Calculated properties

Crystal	Symmetry	System	Functional	Remark	Result
ClF₃ adsorbed on the hydroxylated (0001) surface of wurtzite ZnO with 5.6 bridging OH per nm²	-	molecular adsorbate, areal density 0.92 nm⁻²	r2SCAN+rVV10	not checked against measurements; partly dissociated, with a bond stretched by over 18%; the slab has an unscreened polarization field; at best metastable, as a reacted form is lower in r2SCAN+rVV10; a bond of the surface opens	E_slab+ads − E_slab − E_ads,free -2.05 eV
fluorine substituting for oxygen in amorphous Ga₂O₃	-	O site originally coordinated by three Ga atoms at 1.83, 1.93 and 1.95 Å	hybrid DFT (HSE06)	a learned potential made the glass; not checked against measurements; one site in one model	Fermi level, counted upwards from the conduction band minimum, at which the ion takes two electrons and parts into a neutral O vacancy and a distant ion (charge +1) 0.28 eV
cluster of 3 Ti atoms on adsorbate-free Ge(100) in the p(2×2) buckled-dimer reconstruction	-	energetically lowest form found, including reactive binding to the surface	rev-vdW-DF2	the same calculation in r2SCAN+rVV10 missed its lab check; an atom lies within the surface; it reacts with the surface, and a lower structure may well be missing	E/atom above the bulk metal 0.00 eV; cluster binding energy per atom with respect to atoms in vacuum (> 0 if bound) 5.38 eV
adsorbed H atom on the Si-terminated NiSi₂(111) surface precovered with 6.9 I atoms/nm²	-	surface cell area 1.15 nm²	rev-vdW-DF2	this method missed its lab check on clean surfaces	formation energy relative to H₂(g) -0.26 eV; ΔE_ads relative to the clean surface (positive = weaker adsorption) 0.03 eV
iridium (Ir)	Fm3̄m, cubic	random substitution of iridium by gallium, defect-to-lattice-site ratio 2.9:100	r2SCAN on PBEsol geometries	-	approx. Ir share of PDOS(EF) 100 %; approx. Ga share of PDOS(EF) 0.0 %
alpha-quartz silica	P3₂21, trigonal	copper at an interstitial site next to a substitutional carbon impurity at the oxygen site (Cuᵢ–C_O), M_tot = 0 μ_B at q = +3, M_tot = 1 μ_B at q = +2, metastable state at q = +2	DFT (r2SCAN)	the same atoms are lower as another defect; the pair isn't bound at some charges; an unsure charge correction	mass-weighted displacement ΔQ between charge states +3 and +2 7.46 amu^½ Å; largest atom displacement on changing charge state, +3/+2 0.87 angstrom
a shorted capacitor of polar (Pca21) Hf0.5Zr0.5O2 (001) between Mo(110) electrodes	-	8 cation planes thick, ordered alloy, bcc Mo strained to fit the film, abrupt single-domain model, polarization counted from cubic fluorite, with Hf in place of all the outermost cations at its top interface, polarized away from the top interface, planes counted from the interface that the polarization points away from	r2SCAN+rVV10	not checked against measurements	out-of-plane component of the cation–anion relative polar displacement for cation layer 2 0.27 angstrom; out-of-plane component of the cation–anion relative polar displacement for cation layer 3 0.29 angstrom; out-of-plane component of the cation–anion relative polar displacement for cation layer 4 0.29 angstrom; out-of-plane component of the cation–anion relative polar displacement for cation layer 5 0.29 angstrom; out-of-plane component of the cation–anion relative polar displacement for cation layer 6 0.30 angstrom; out-of-plane component of the cation–anion relative polar displacement for cation layer 7 0.29 angstrom
amorphous In-Ga-Zn oxide (In:Ga:Zn = 1:1:2)	-	Zn atom (bonded to 4 O; 2.82 Å from the defect) at interstitial H (charge -1; as H on metal; nearest metals Ga at 1.7 Å, Zn at 2.2 Å, In at 2.2 Å, Zn at 2.8 Å and In at 3.1 Å)	DFT (r2SCAN)	not checked against measurements; a learned potential made the glass; usually not the lowest form at this charge; without the cell's charged background, about 0.2 eV higher per unit of positive charge; with the core hole its sign may differ	Zn 1s binding energy shift in the initial-state approximation, relative to the Zn mean in the pristine film -0.51 eV; initial-state Zn 1s core-level binding energy shift relative to the same atom in the defect-free structure -0.07 eV